First-principles data

compound	space group	system	method	remark	result
Rh	Fm-3m	open step along [11-2] on the (111) surface, unreconstructed, one layer high, from the vicinal (354) surface with terraces 10.7 Å wide	LDA on rescaled PBEsol geometries	such dipoles came out smaller than the few measured ones	step-edge dipole p_step per unit cell along the step (positive if the work function drops) 0.359 D
antipolar orthorhombic (Pbca) HfO2 with Pb on 9.38% of the cation sites and compensating vacancies on 4.69% of the O sites	-	stress-free, one quasi-random Hf29Pb3O61 cell	r2SCAN+rVV10	-	mean net Bader charge of Pb 1.38 e; mean net Bader charge of Hf 2.72 e; mean net Bader charge of O -1.36 e
tetragonal Al3V	I4/mmm	O_i center, TiAl3 prototype, Pearson symbol tI8	DFT (PBEsol)	not checked against measurements	relative formation energy of O (most stable site = 0) under extreme Al-rich conditions, at which a native defect forms at no energy cost 1.64 eV; relative formation energy of O (most stable site = 0) under extreme V-rich conditions, at which a native defect forms at no energy cost 0.00 eV; relative formation energy of O (most stable site = 0) at chemical potentials midway between the two limits 0.52 eV
extra H atom on the surface of free-standing puckered monolayer SnS	-	-	r2SCAN+rVV10 + SOC	such values missed their lab check	(-1/+1) thermodynamic transition level above the valence band edge 0.98 eV; (-1/+1) thermodynamic transition level below the conduction band edge 0.80 eV; vacuum-referenced (+1/-1) charge transition level -3.98 eV
amorphous InGaZnO_x (In/Ga/Zn molar ratio 5/1/6)	-	In atom (neighbours O at 2.09, 2.10, 2.15, 2.17 and 2.27 Å; H at 2.13 Å; nearest metal Ga at 3.02 Å; 2.13 Å from the defect) at interstitial H (charge -1; as H on metal; nearest metals In at 2.1 Å, In at 2.2 Å, In at 2.2 Å, In at 2.9 Å and Zn at 2.9 Å)	HSE06 ΔSCF on r2SCAN geometries	not checked against measurements; a learned potential made the glass; usually not the lowest form at this charge; without the cell's charged background, about 0.2 eV higher per unit of positive charge	In 3d core-level binding energy shift relative to the In average in the defect-free film -0.11 eV
tetragonal MoSi2(110) surface (Mo/Si-terminated) containing one Cu-on-Mo point defect 2.3 Å deep	-	-	rev-vdW-DF2	-	Δz of Cu from the topmost clean-surface atoms (positive outward) -2.22 Å; deviation of the copper atom from the regular lattice position 0.09 Å; shortest Cu–Si distance 2.63 Å; shortest Cu–Mo distance 3.05 Å; atoms-in-molecules (AIM) charge of copper -0.01 e; Δr_max (host atoms) 0.15 Å
bare α-Al2O3(0001) slab	-	ordered monolayer of the thiol C11H25NS (R-SH → RS* + H*, R = 11-aminoundecyl, H* on a surface anion), packing density 2.56 molecules/nm², 1 per supercell	optB88-vdW on rev-vdW-DF2 geometries	this kind of calculation missed its lab check; such changes were mostly too negative	Φ_coated − Φ_uncoated (step in E_vac at zero band bending) -0.20 eV
amorphous InGaZnO_x (In/Ga/Zn molar ratio 2/1/2)	-	Zn atom (bonded to 4 O at 1.93 to 2.05 Å), non-defective cell, melt-quench realization 1	HSE06 on r2SCAN geometries	such values missed their lab check; a learned potential made the glass	⁶⁷Zn quadrupole coupling constant (C_Q) -22.1 MHz